Computed values

crystal  space group  case  theory  remark  result
4H-SiC (space group P6₃mc) in which Sb replaces 2.78% of the C atoms (1.3×10²¹ cm⁻³)  -  ordered neutral h-site dopants, 4 Si neighbors, undoped-host lattice (r2SCAN), site sym. 3m, w/o SOC  TASK on r²SCAN geometries  not checked against measurements; another form is close in energy, and other methods may prefer it; the valence band edge is ill-defined  energy of the lowest VBM-derived level in the doped crystal relative to the undoped VBM -0.270 eV; spectral weight of the lowest VBM-derived level 60 %; doping-induced shift of the second-lowest sublevel of the split valence band edge 0.705 eV; weight of the second-lowest split VBM level in the spectral function 34 %
the reaction CH2CHCH* → CHCHCH* + H* on Rh(211)  -  -  rev-vdW-DF2  -  TS C···H distance (bond cleavage) 1.45 Å; ν‡ (magnitude of the imaginary frequency, fixed slab) 770 cm⁻¹; q$_{ads}$(TS), net Bader charge -0.34 e; ΔZPE‡ (forward) -0.16 eV
process e⁻ + CH$_2$CHO → HCO⁻ + CH$_2$ (DEA, gas phase)  -  parent molecule: vinoxy radical  CCSD(T)//ωB97X-D3(BJ)  not checked against measurements  thermochemical reaction threshold ΔE(0 K) 3.88 eV
beta-Si3N4  P63/m  P on Si's site next to interstitial H, net spin 0 μB at charge 0 and 1 μB at charge -1  HSE06  it has rearranged away from the named sites; one charge is never the lowest (negative U); such values missed their lab check  lattice relaxation energy in charge state 0, starting from the relaxed structure of charge state -1 2.05 eV; Huang–Rhys factor on the q = 0 potential energy surface, starting from the q = -1 structure 30; effective phonon frequency ħΩ for charge state 0 in the 0/-1 configuration coordinate diagram 65 meV; effective phonon frequency ħΩ for charge state -1 in the 0/-1 configuration coordinate diagram 36 meV; emission FWHM at 0 K for hole capture in charge state -1 0.62 eV
bare W(110) versus amorphous Si$_3$N$_4$ with 4.3 NH$_2$ and 4.3 NH per nm²  -  initial uptake of dicarbonyl(methylcyclopentadienyl)(nitrosyl)molybdenum after the inhibitor (dimethylamino)trimethylsilane (100 Pa; a full layer wherever it stays), partial pressure of the precursor: 10 Pa  transition-state theory on rev-vdW-DF2//r²SCAN+rVV10 (no better than guessing on published processes)  this method missed its lab check on sticking probabilities; first steps on ideal surfaces, not a film's selectivity; one patch of a glass that a learned potential made; the slab has a lower form; this approach missed its lab check on selectivity; uptake on W(110) is rough  log10 of the relative uptake rate on W(110) versus Si$_3$N$_4$ at 150 °C 2.9; log10 of the relative uptake rate on W(110) versus Si$_3$N$_4$ at 250 °C 2.3; log10 of the relative uptake rate on W(110) versus Si$_3$N$_4$ at 350 °C 1.9
4H-SiC  P6$_3$mc, hexagonal  diffusion of interstitial P, path: the lowest for long-range travel within one plane, charge +3  HSE06  a rival form or path lies close; not checked against measurements  lowest eigenvalue of the saddle-point elastic dipole tensor relative to the orientation-averaged ground state (positive for lattice expansion) -19.4 eV; middle eigenvalue of ΔP = P$_{saddle}$ − ⟨P$_{ground}$ state⟩, with ⟨ ⟩ the average over orientations (positive for lattice expansion) -18.3 eV; maximum eigenvalue of the elastic dipole difference P$_{saddle}$ − ⟨P$_{gs}$⟩, with ⟨ ⟩ the average over orientations (positive = expansive) -11.3 eV
the Σ3 (77-5)/(-1 -1 11)[1-10] asymmetric tilt grain boundary in fcc Au  -  -  r²SCAN  not checked against measurements; the work of separation may be too high; may not be converged  W$_{sep}$ 1.60 J m-2
m-HfO$_2$ (space group P21/c) with substitutional V at 12.5% of cation sites and N at 6.25% of anion sites  -  relaxed lattice parameters and positions (zero stress), one Hf$_{28}$V$_4$O$_{60}$N$_4$ SQS, no configurational averaging  r²SCAN  not checked against measurements  energy relative to the polar orthorhombic Pca2_1 phase -38.5 meV per formula unit
Si3Ge (P-4m2) with Sb on 2.08% of the Si sites (7.5×10²⁰ cm⁻³)  -  ordered alloy, periodic array of neutral dopants, site beside 2 Si and 2 Ge, at the undoped r2SCAN lattice, site symmetry mm2  r²SCAN  not checked against measurements; another form is close in energy, and other methods may prefer it  change in Fermi level penetration into the conduction band caused by the spin–orbit interaction (undoped host, rigid-band model, matched electron concentration) 0.000 eV
surface reaction CH$_3$NH$_2$(a) → CH$_3$(a) + NH$_2$(a) on NiSi(010) terminated by both Ni and Si atoms (cell with b < a < c)  -  -  optB88-vdW//rev-vdW-DF2  not checked against measurements  surface reaction energy ΔE, each adsorbate in its own cell -0.85 eV
AlN  P6$_3$mc, hexagonal  ordered alloy with B substituting for 1 of 4 Al atoms, wurtzite-type, uncharged Al$_3$BN$_4$ cell in space group P3m1 with full (0001) monolayers of B, [0001] tensile loading with all other stresses relaxed to zero  r²SCAN  -  strain energy at 1% tensile strain 1.3 meV/atom; strain energy at 2.5% tensile strain 8.5 meV/atom; strain energy at 5% tensile strain 33.8 meV/atom; strain energy at 7.5% tensile strain 74.7 meV/atom; strain energy at 10% tensile strain 129.3 meV/atom; strain energy at 12.5% tensile strain 194.3 meV/atom
a 4-atom Au cluster on bare monoclinic HfO2(-111)  -  unreacted with the surface  r²SCAN+rVV10  this method missed its lab check; the flat form isn't level  energy of the heaped or upright form less the flat-lying form 0.11 eV
Zn-Zr co-doped wurtzite AlN with 25% Zn and 25% Zr on the cation sites  -  relaxed lattice parameters and positions (zero stress), one Al$_{24}$Zn$_{12}$Zr$_{12}$N$_{48}$ SQS, no configurational averaging  PBEsol  not checked against measurements  a-axis length 3.291 Å; cell length c 5.044 Å
gaseous CuBr2  -  name: copper dibromide  ωB97M-V without VV10//ωB97X-D3(BJ)  -  magnitude of the dipole moment 0.00 D
anatase TiO2 with 1 In for Ti and 1 Cl for O in 8 formula units  -  lowest arrangement found, stress-free, space group P1  LDA  not checked against measurements; functionals give different forms of the anatase cell; one mode may be slightly unstable  theoretical band-gap energy 2.20 eV
gas-phase dissociative electron attachment e⁻ + GaHMeCl → GaMeCl + H⁻  -  -  ωB97M-V//ωB97X-D3(BJ)  not checked against measurements  thermochemical reaction threshold ΔE(0 K) 2.55 eV
monoclinic (P21/c) Hf0.25Zr0.75O2 with Ce on 3.12% of the cation sites  -  stress-free, one quasi-random Zr24Hf7CeO64 cell  r²SCAN+rVV10  not checked against measurements  energy relative to the polar orthorhombic Pca2_1 phase -29.8 meV per formula unit
a single Mo adatom on Mo(110), with half a layer of O in threefold hollows (2×1)  -  -  rev-vdW-DF2  the same calculation in r2SCAN+rVV10 missed its lab check on barriers; the adatom is metastable, as it's lower once it enters or rearranges the surface; it may sink or react before it hops  surface migration energy by the hopping mechanism, easiest direction 0.954 eV; hopping diffusion barrier along the second easiest direction 1.052 eV
initially bare, fully dehydroxylated (siloxane-bridged) α-quartz SiO$_2$(0001) after loss of 7.0 O/nm² and uptake of 2 Cl per O lost  -  reaction O(surface) + 2 HCl(g) → 2 Cl(surface) + H2O(g), 1.44 nm² surface cell  HSE06//r²SCAN+rVV10  not checked against measurements; a rebuilt layer, which a real surface needn't reach  mean reaction energy between zero coverage and this coverage 0.29 eV; mean energy change of the reaction on going from 4.9 nm⁻² to this coverage 0.50 eV
the gas-phase ion-pair formation e⁻ + MoH2F4 → MoHF4⁺ (rearranged) + H⁻ + e⁻  -  -  B2GP-PLYP-D3(BJ)//ωB97X-D3(BJ)  not checked against measurements; lacks the spin-orbit correction  thermochemical reaction threshold ΔE(0 K) 10.35 eV
aqueous cleavage of the Si-O bond of Si(OSi(OH)3)2F-OSi(OH)3 (a cluster model of SiO2) by HF with H3O⁺  -  1 M pre-complexed etchant, +3 explicit H2O, associative route  ωB97M-V/SMD//B3LYP-D4  this method missed its lab check  Gibbs free energy of association of the separated reactants into the reactant complex at 25 °C 20.4 kJ mol⁻¹; ΔG at 25 °C from the separated reactants to the first transition state (Si–F bond formation with hydrogen transfer) 67.8 kJ mol⁻¹; ΔG(INT) vs. separated reactants (adduct, 25 °C) 56.2 kJ mol⁻¹; relative Gibbs energy of the post-reaction complex (25 °C, separated reactants as zero) 19.9 kJ mol⁻¹
the Σ9 (110) twist grain boundary in bcc W  -  -  r²SCAN  -  r$_{void}$,max (void center to nearest nucleus) 2.04 Å
fcc Al symmetric tilt Σ5 (210)/[001] GB with Bi solute  -  solute coverage of one atom per 0.89 nm²  r²SCAN  not checked against measurements  free-surface segregation energy, ΔE$_{seg}$^FS, relative to substitutional solute in bulk Al, with the solute where cleavage leaves it (negative = segregation favored) -2.64 eV
the aqueous cleavage of the Si-Si bond of SiF-Si under the dimer of a nine-atom cage cut from Si(100) and capped with H (a cluster model of silicon) by HF2⁻  -  3 further explicit waters, etchant at 1 mol/L, associative path  LC-ωPBE-D3(BJ)/SMD//B3LYP-D4  this method missed its lab check; in ωB97M-V/SMD it lies below a neighboring minimum, so is no barrier from that side  ΔG$_{TS4}$ relative to the sum of the isolated reactants (transfer of 2 H, T = 25 °C) 71.8 kJ mol⁻¹